crystal & symmetry & case & method & remark & result \\
\hline
amorphous phase of In-Ga-Zn-O with 1:3:2 cation stoichiometry & - & O atom (of a hydroxyl; neighbours Zn at 1.95 Å (which has 5 O), In at 2.10 Å (6 O); H at 0.983 Å; 0.98 Å from the defect) at interstitial H (charge +1; as a hydroxyl; nearest metals Zn at 2.3 Å, In at 2.6 Å, Ga at 2.8 Å, Zn at 2.9 Å and Ga at 2.9 Å) & LAK on r2SCAN geometries & such values missed their lab check; a learned potential made the glass; includes a lasting rearrangement of the glass; the sign means little, as η is near 1 & ¹⁷O quadrupole coupling C_Q (eQV_zz/h) 5.89 MHz; η_Q 0.98 \\
Ti(CH3)2Cp2 adsorbed on N/Ti-terminated TiN(100) & - & - & rev-vdW-DF2 & - & zero-point energy change on adsorption (ΔZPE) 0.01 eV; net atoms-in-molecules (AIM) charge of the adsorbate -0.22 e; work function shift on adsorption at 1 adsorbate per 1.34 nm² -0.29 eV; ω_max of the adsorbate (harmonic) 3163 cm-1 \\
Al0.25Ga0.75N with Si3N4 films on its polar faces & - & Si atom (bonded to 3 N at 1.73 to 2.10 Å and 1 Ga at 2.53 Å; 2.5 Å from the defect's centre; 1.7 Å into the amorphous Si3N4 from the interface at the metal face (0001) of Al0.25Ga0.75N) at a Ga dangling bond (backed by three N) (charge -1; 0.5 Å into the Al0.25Ga0.75N from the interface at the metal face (0001) of Al0.25Ga0.75N) in a stack & HSE06 ΔSCF & atoms' shifts narrowly missed their lab check; one small model of the interface; the defect has rebonded away from its first site; the frozen core made Si's shifts 12% too large in test molecules & Si 2p BE shift vs. the same atom without the defect -1.48 eV \\
monoclinic ZrO2 & P2_1/c & H in an interstitial position next to a Sc atom occupying a Zr lattice site, charge +1, spin 1/2, about C1 symmetry, nucleus: O with 3 Zr at 2.06 to 2.15 Å, 2.74 Å from the atom with the most spin & hybrid DFT (HSE06) & a lower, rearranged state exists & p-orbital spin population in the atom's PAW sphere 0.034 electrons \\
rhombohedral YOF & R-3m & Be on Y's site & r2SCAN with HSE06 band edges & such peaks were too low in GaN; this method missed its lab check on levels & PL peak position for radiative electron capture by the 0 charge state 3.72 eV \\
w-AlN & - & Ti atom occupying an Al lattice site next to a C atom occupying a N lattice site, charge +1, spin 1/2, about C3v symmetry, nucleus: C with 1 Ti at 1.97 Å and 3 Al at 1.98 Å, part of the defect and with the most spin & DD-PBE0 on HSE06 geometries & - & isotropic HFCC for ¹³C 34.7 MHz; dipolar ¹³C hyperfine coupling constant T (A∥ = a_iso + 2T) 56.7 MHz; integrated spin magnetization in the atom's Voronoi volume 0.607 electrons \\
a free-standing (101) film of 6 cation layers cut from anatase (I41/amd) TiO2 & - & 2×1 cell, bare, doped with 1 Hf for Ti per 39 Å² cell, dopants in the second cation layer & r2SCAN on r2SCAN+rVV10 geometries & not checked against measurements & solution energy (taking up monoclinic HfO2 and giving off rutile TiO2) 0.468 eV per Hf; doping-induced shift of the dopant-side vacuum level relative to the far-side vacuum level 0.10 eV \\
hydroxylated monoclinic HfO2(-111), with 2.3 terminal OH, 2.3 bridging OH and 2.3 H2O per nm² & - & one impact of a neutral 50 eV Ar atom, 0° incidence, line of flight 1.16 Å from H located 0.2 Å above the top and 1.18 Å from O located 0.3 Å under the top, surface temperature 0 K & r2SCAN+rVV10 on r2SCAN geometries & not checked against measurements; a longer run might end differently; one trajectory, not a mean & residual energy change ΔE (relaxed slab and departed species at rest minus unperturbed slab and free projectile) 1.11 eV \\